First-principles data

[PBE] ordered Rb₀.₅Na₀.₅HO (space group Pm): me* = 0.53 mₑ
[PBE] NbP (space group I4₁md): atomic volume = 16.0 Å3/atom
[PBEsol] Au (space group Fm-3m), at 4 GPa: DOS within ~0.2 eV of EF = 0.279 states/eV per atom, average electron speed at the Fermi level = 13.49 10⁵ m/s, melting point = 1328 K; vs experiment: Au (Fm-3m) at ambient pressure: melting point = 1336 K (99.9% Au)
[SevenNet-l3i5 (machine-learned potential)] Heusler MnNi₂Sb: C11 = 82.98 GPa, C12 = 110.6 GPa, C44 = 61.61 GPa
[PBEsol] AlMoN₂ (space group P6₃/mmc) (remark: doubtful: it includes the strain energy of another functional's geometry): formation energy = -0.63 eV/atom
[PBEsol] Mo: C44 = 110.0 GPa; vs experiment: C44 = 109.2 GPa (single crystal, 273 K)
[PBEsol+D3] elpasolite Cs₂NaInF₆: calculated lowest direct bandgap = 5.120 eV
[r2SCAN] Ge₂ZrSiO₆ (space group Pmm2): calculated lowest direct bandgap = 2.669 eV
[PBEsol] HfZr₂GeO₈ (space group Amm2): crystal density = 7.182 g/cm^3, mean nearest-neighbour distance = 1.961 Å, unit cell dimension a = 3.561 Å, unit-cell parameter b = 6.903 Å, cell length c = 10.56 Å, average Ge-site bond length (4 nearest neighbors) = 1.903 Å
[PBEsol] NiCo2Te4 (space group Fd-3m) (remark: without LO-TO splitting): highest optical phonon frequency at Γ = 251 cm-1
[HSE06@PBE] antifluorite Li₂Se: calculated band gap = 3.79 eV
[LDA] Na₂MgSe₂ (space group Ibam), +1.2% [001] uniaxial strain: atomic volume = 24.3 Å3/atom